Crystal, Space group, Method, Cell volume per atom [A^3/atom]
Sr2CdF6, Cmce, SevenNet-0 (machine-learned potential), 16.1